Simulation summary

80.2La2O3-19.8TiO2 glass (mol%) | r2SCAN+rVV10 (remark: a learned potential made the glass) | density 6.096 g/cm³ | Young's modulus 84.9 GPa | mean coordination of the cations 6.41 | mean bond length 2.421 Å | formation energy -3.66 eV/atom